Crystal	Space group	Case	Method	Remark	Result
HfSiO4	I41/amd, #141	interstitial Al (Al_i) diffusion, path: the lowest for long-range travel, charge +1	GGA-PBEsol	not checked against measurements	migration energy 1.53 eV
diffusion of the interstitial F along the Σ5 (310)[001] symmetric tilt grain boundary in θ-CuAl2	-	-	GGA-PBEsol	not checked against measurements	migration barrier along [001] 0.17 eV; migration barrier along [1-30] 1.36 eV; lowest-direction migration energy relative to bulk -0.08 eV; migration barrier in the easiest direction minus the bulk's, plus the segregation energy -0.10 eV
diffusion of the pair of substitutional Sn and a vacancy on Si sites along the (110) twin boundary in MnP-type NiSi	-	-	GGA-PBEsol	not checked against measurements	migration barrier along [001] 2.11 eV; migration barrier along [1-10] 2.11 eV; lowest-direction migration energy relative to bulk 0.58 eV; migration barrier in the easiest direction minus the bulk's, plus the segregation energy -0.55 eV
diffusion of the pair of substitutional P and a vacancy on Al sites along the Σ5 (310)[001] symmetric tilt grain boundary in CsCl-type RhAl	-	-	r²SCAN	not checked against measurements	migration barrier along [001] 1.63 eV
TiSi2	Fddd	Ir migration by the interstitial mechanism, axes a < b < c	optB86b-vdW on r2SCAN geometries	not checked against measurements	migration energy for three-dimensional diffusion 1.14 eV; formation energy of the highest transition state for Ir migration, referenced to bulk Ir 2.84 eV
TaN	P-62m, #189	interstitial Zn (Zn_i) diffusion	optB86b-vdW on r2SCAN geometries	not checked against measurements	migration energy along [001] 2.59 eV; migration energy for three-dimensional diffusion 2.86 eV; true interstitial energy above the ground-state configuration on a host lattice site 1.27 eV; migration barrier for purely interstitial diffusion, without occupying a host lattice site 1.33 eV
Pd2Si	P-62m	Ta migration by the vacancy mechanism, on Pd's site, paired with a vacancy of Pd	RPBE on r2SCAN geometries	not checked against measurements; activation energies built on it missed their lab check	migration energy along [001] 1.43 eV; Em (3D), upper bound 1.67 eV; energy of the highest solute–vacancy exchange transition state above the lowest-energy solute–vacancy pair 1.43 eV
RuTi	Pm-3m, #221	Mg diffusion via vacancies, substituting for Ru, as a complex with a vacant Ru site	RPBE on r2SCAN geometries	not checked against measurements; an upper bound; activation energies built on it missed their lab check	migration energy for three-dimensional diffusion 3.92 eV; energy of the highest solute–vacancy exchange transition state above the lowest-energy solute–vacancy pair 3.18 eV
Al	Fm-3m, #225	Ru diffusion via vacancies, substituting for Al, as a complex with a vacant Al site	PBEsol on r2SCAN geometries	not checked against measurements	migration energy for three-dimensional diffusion 1.95 eV; energy of the highest solute–vacancy exchange transition state above the lowest-energy solute–vacancy pair 1.95 eV; binding energy of the solute–vacancy pair (positive values mean binding) -0.04 eV
diffusion of the pair of substitutional Sb and a vacancy on Si sites in bulk tetragonal WSi2	-	-	r²SCAN	this method missed its lab check	Em 1.06 eV
ScAl	Pm-3m, #221	Ti diffusion via vacancies, substituting for Sc, as a complex with a vacant Sc site	optB86b-vdW on r2SCAN geometries	not checked against measurements; the whole cell distorts, so it may depend on the cell's size; activation energies built on it missed their lab check	migration energy for three-dimensional diffusion 1.68 eV; energy of the highest solute–vacancy exchange transition state above the lowest-energy solute–vacancy pair 1.68 eV
W	Pm-3n, #223	Bi diffusion via vacancies, substituting for W, as a complex with a vacant W site	r²SCAN	not checked against measurements	migration energy along [010] 4.05 eV; Em (3D), upper bound 4.09 eV; energy of the highest solute–vacancy exchange transition state above the lowest-energy solute–vacancy pair 2.75 eV; binding energy of the solute–vacancy pair (positive values mean binding) 1.81 eV
Ti2N	P42/mnm, #136	Hf diffusion via vacancies, substituting for Ti, as a complex with a vacant Ti site	optB86b-vdW on r2SCAN geometries	not checked against measurements; activation energies built on it missed their lab check	migration energy along [001] 2.31 eV; Em (3D), upper bound 2.34 eV; energy of the highest solute–vacancy exchange transition state above the lowest-energy solute–vacancy pair 2.20 eV
rock-salt ZrN	Fm-3m	Ge migration by the vacancy mechanism, path: the lowest for long-range travel, on Zr's site, paired with a vacancy of Zr	GGA-PBEsol	not checked against measurements	migration energy 3.28 eV
W2C	P-31m, #162	interstitial Pd (Pd_i) diffusion	optB86b-vdW on r2SCAN geometries	not checked against measurements	barrier to migration parallel to the (001) plane 1.69 eV; migration energy for three-dimensional diffusion 3.18 eV; formation energy of the highest transition state for Pd migration, referenced to bulk Pd 5.68 eV
diffusion of the interstitial O along the coincidence interface of Al3Sc(111) with two sheets of graphene	-	matched at 3:16 surface cells, rotated by 30°, graphene strained by 1.8% and 1.8%	RPBE+D4	the same calculation in r2SCAN missed its lab check; an idealized interface	migration barrier along [10-1] 1.03 eV; migration barrier along [-12-1] 1.03 eV; lowest-direction migration energy relative to bulk 0.60 eV; migration barrier in the easiest direction minus the bulk's, plus the segregation energy -1.04 eV